PBEsol on HSE06 bands + SOC predicts that free holes in wurtzite MgSe (#186) (remark: The power factor isn't converged with the carriers' mesh of wavevectors) has an a-axis drift mobility (300 K) of 12 cm²/(V s) and a carrier drift mobility in the c direction at 300 K of 30 cm²/(V s).
PBEsol on HSE06 bands + SOC gives electrons in SrCu2O2 (I41/amd) a carrier drift mobility (300 K) of 130 cm²/(V s), a μ_w (300 K) of 21 cm²/(V s), a diffusion coefficient D at 300 K of 3.4 cm²/s, a momentum scattering time (300 K) of 24 fs, an acoustic-mode share of the electrical resistance to the nearest 5 per cent of 0.00 and a conductivity mass (300 K) of 0.34 mₑ.
PBEsol on HSE06 bands + SOC predicts that free holes in zincblende MgS has a carrier drift mobility (300 K) of 8.6 cm²/(V s), a μ_w (300 K) of 57 cm²/(V s), a diffusion coefficient D at 300 K of 0.22 cm²/s, a momentum scattering time (300 K) of 9.1 fs, an acoustic-mode share of the electrical resistance to the nearest 5 per cent of 30 and a conductivity mass (300 K) of 1.9 mₑ.
PBEsol on HSE06 bands gives electrons in 4H-SiC (P63mc) (remark: The power factor isn't converged with the carriers' mesh of wavevectors) an a-axis drift mobility (300 K) of 1300 cm²/(V s) and a carrier drift mobility in the c direction at 300 K of 1400 cm²/(V s).
PBEsol on HSE06 bands + SOC predicts that electrons in 2H-WTe2 (P63/mmc) (remark: Along at least one direction, the mobility isn't converged) has an a-axis drift mobility (300 K) of 170 cm²/(V s) and a carrier drift mobility in the c direction at 300 K of 120 cm²/(V s).
PBEsol on HSE06 bands + SOC predicts that free holes in geikielite (MgTiO3) (#148) (remark: At their thermal speed the carriers would travel less than 0.5 nm between collisions, so transport in bands, which the calculation assumes, doesn't hold) has a carrier drift mobility (300 K) of 2.9 cm²/(V s), a μ_w (300 K) of 120 cm²/(V s), a diffusion coefficient D at 300 K of 0.075 cm²/s, a momentum scattering time (300 K) of 6.4 fs, an acoustic-mode share of the electrical resistance to the nearest 5 per cent of 15 and a conductivity mass (300 K) of 3.9 mₑ.
PBEsol on HSE06 bands + SOC gives free holes in α-Li2O (remark: The power factor isn't converged with the carriers' mesh of wavevectors) a carrier drift mobility (300 K) of 15 cm²/(V s), a μ_w (300 K) of 170 cm²/(V s), a diffusion coefficient D at 300 K of 0.39 cm²/s, a momentum scattering time (300 K) of 20 fs, an acoustic-mode share of the electrical resistance to the nearest 5 per cent of 15 and a conductivity mass (300 K) of 2.3 mₑ.
PBEsol on HSE06 bands gives n-type carriers in chalcopyrite MgGeAs2 an a-axis drift mobility (300 K) of 3600 cm²/(V s) and a carrier drift mobility in the c direction at 300 K of 4100 cm²/(V s).
PBEsol on HSE06 bands gives n-type carriers in 1T-ZrS2 a carrier drift mobility (300 K) of 30 cm²/(V s), a μ_w (300 K) of 89 cm²/(V s), a diffusion coefficient D at 300 K of 0.78 cm²/s, a momentum scattering time (300 K) of 12 fs, an acoustic-mode share of the electrical resistance to the nearest 5 per cent of 10 and a conductivity mass (300 K) of 0.73 mₑ.
PBEsol on HSE06 bands predicts that electrons in HfZrO4 (P-1) has a carrier drift mobility (300 K) of 19 cm²/(V s), a μ_w (300 K) of 55 cm²/(V s), a diffusion coefficient D at 300 K of 0.49 cm²/s, a momentum scattering time (300 K) of 18 fs, an acoustic-mode share of the electrical resistance to the nearest 5 per cent of 10 and a conductivity mass (300 K) of 1.6 mₑ.
PBEsol on HSE06 bands gives n-type carriers in orthorhombic MgSiN2 an a-axis drift mobility (300 K) of 360 cm²/(V s), a drift mobility μ_b along b at T = 300 K of 360 cm²/(V s) and a carrier drift mobility in the c direction at 300 K of 230 cm²/(V s).
PBEsol on HSE06 bands + SOC predicts that free holes in zinc-blende CdSe has a carrier drift mobility (300 K) of 58 cm²/(V s), a μ_w (300 K) of 66 cm²/(V s), a diffusion coefficient D at 300 K of 1.5 cm²/s, a momentum scattering time (300 K) of 24 fs, an acoustic-mode share of the electrical resistance to the nearest 5 per cent of 10 and a conductivity mass (300 K) of 0.73 mₑ.
PBEsol on HSE06 bands predicts that n-type carriers in chalcopyrite ZnSiP2 has an a-axis drift mobility (300 K) of 890 cm²/(V s) and a carrier drift mobility in the c direction at 300 K of 310 cm²/(V s).